ωB97M-V/SMD//B3LYP-D4 gives the first transition state in the aqueous oxidation of the Si-H bond of Si(OH)3-H by H2O2 with F⁻ (3 further explicit waters, etchant at 1 mol/L, its parts already together, multistep oxidation; at this point: Si-O forms and 3 H transfers) a Wiberg bond index (WBI) for the Si-H bond to the departing group of 0.76, an IAO charge on the central Si atom of 1.63 e, an IAO charge on the leaving H of -0.32 e and a forming-bond Si–O Wiberg index of 0.45. ωB97M-V/SMD//B3LYP-D4 gives the intermediate in the aqueous oxidation of the Si-H bond of Si(OSiH3)(SiH3)2-H (a cluster model of silicon's native oxide) by H2O2 with HCl (3 further explicit waters, etchant at 1 mol/L, its parts already together, multistep oxidation; at this point: adduct) a Wiberg bond index (WBI) for the Si-H bond to the departing group of 0.87, an IAO charge on the central Si atom of 0.71 e and an IAO charge on the leaving H of -0.18 e. ωB97M-V/SMD//B3LYP-D4 predicts that the intermediate in the aqueous cleavage of the Si-H bond of Si(SiH3)3-H (a cluster model of silicon) by HF2⁻ (1 further explicit water, etchant at 1 mol/L, associative path; at this point: adduct) has a Wiberg bond index (WBI) for the Si-H bond to the departing group of 0.91, an IAO charge on the central Si atom of 0.33 e, an IAO charge on the leaving H of -0.14 e and a bond order (Wiberg) of the new Si–F linkage of 0.25. ωB97M-V/SMD//B3LYP-D4 gives the intermediate in the aqueous cleavage of the Si-H bond of SiH2(GeH3)-H (a cluster model of SiGe) by NH2O⁻ (3 further explicit waters, etchant at 1 mol/L, associative path; at this point: adduct) a Wiberg bond index (WBI) for the Si-H bond to the departing group of 0.89, an IAO charge on the central Si atom of 0.69 e, an IAO charge on the leaving H of -0.20 e and a bond order (Wiberg) of the new Si–O linkage of 0.42. ωB97M-V/SMD//B3LYP-D4 predicts that the first transition state in the aqueous cleavage of the Si-H bond of Si-H on the dimer of a nine-atom cage cut from Si(100) and capped with H (a cluster model of silicon) by F⁻ (3 further explicit waters, etchant at 1 mol/L, associative path; at this point: Si-F forms) has a Wiberg bond index (WBI) for the Si-H bond to the departing group of 0.93, an IAO charge on the central Si atom of 0.23 e, an IAO charge on the leaving H of -0.11 e and a forming-bond Si–F Wiberg index of 0.14.